Within DFT-r2SCAN, K(ClO3)(O2) in Cm is found to have a mass per unit volume of 2.13 g/cc, a formation energy with respect to competing phases of 351 meV atom⁻¹ and a cohesive energy of the solid of 2.64 eV per atom.

When Ca3Al2As4 (C2/c) is measured, the density is 3.71 g/cm³ (X-ray density, X-ray diffraction). Within DFT-r2SCAN, the calcium aluminum arsenide Ca₃Al₂As₄ in C2/c is found to have a mass per unit volume of 3.61 g/cc, a formation energy with respect to competing phases of -23 meV atom⁻¹ and a cohesive energy of the solid of 3.92 eV per atom.

Rb2PtI2Br4 in I4/mmm was studied in r2SCAN+rVV10, where its mass per unit volume equals 5.15 g/cc, its formation energy with respect to competing phases equals 9 meV atom⁻¹ and its cohesive energy of the solid equals 2.93 eV per atom.

In experiments on LiH2PO4 (Pna21), the density is 2.03 g/cm³. lithium dihydrogen phosphate (LiH₂PO₄) in P4₂cm was studied in r2SCAN+D4, where its mass per unit volume equals 2.23 g/cc and its formation energy with respect to competing phases equals 36 meV atom⁻¹.

Within DFT-PBE, SnBaPo₂ in R-3m is found to have a mass per unit volume of 6.79 g/cc and a cohesive energy of the solid of 3.27 eV per atom.

the holmium lutetium sulfide HoLuS₃ in R3 was studied in r2SCAN+rVV10, where its mass per unit volume equals 5.79 g/cc and its formation energy with respect to competing phases equals 30 meV atom⁻¹.

Within DFT-r2SCAN, the rhodium platinum boride RhPtB in Fdd2 is found to have a mass per unit volume of 13.97 g/cc, a formation energy with respect to competing phases of -37 meV atom⁻¹, a cohesive energy of the solid of 6.11 eV per atom and a D(E_F) of 0.46 per eV per atom.

Within DFT-r2SCAN, Zn₃Cs₂N₂S in P2₁/m is found to have a mass per unit volume of 4.07 g/cc, a formation energy with respect to competing phases of 65 meV atom⁻¹ and a cohesive energy of the solid of 2.71 eV per atom.

intermetallic ScPtAuIn in F-43m was studied in DFT-PBE, where its mass per unit volume equals 12.20 g/cc, its formation energy with respect to competing phases equals 41 meV atom⁻¹, its cohesive energy of the solid equals 4.51 eV per atom and its D(E_F) equals 0.49 per eV per atom.

full-Heusler PbPd₂Lu was studied in DFT-r2SCAN, where its mass per unit volume equals 12.72 g/cc, its formation energy with respect to competing phases equals 15 meV atom⁻¹, its cohesive energy of the solid equals 4.54 eV per atom and its D(E_F) equals 0.42 per eV per atom.

intermetallic Ca₇La₂Os in P2₁/m was studied in DFT-r2SCAN, where its mass per unit volume equals 3.04 g/cc, its formation energy with respect to competing phases equals 31 meV atom⁻¹ and its cohesive energy of the solid equals 3.08 eV per atom.

Within DFT-r2SCAN, the nickel manganese iron oxide NiMn₂FeO₆ in R3 is found to have a mass per unit volume of 5.55 g/cc, a formation energy with respect to competing phases of 25 meV atom⁻¹, a cohesive energy of the solid of 5.07 eV per atom and a D(E_F) of 0.53 per eV per atom.